Calculated properties

PBEsol predicts that ordered Cs0.5Na1.5Se3 (Cm, #8) has a mean distance from the Na site to its first shell of neighbours of 3.270 Å.